Computed values

According to r2SCAN+rVV10, harmonic, chalcopyrite MgSiAs2 (element: Mg) has a 1D u_rms(Mg) at 298 K (r2SCAN) of 0.116 Å.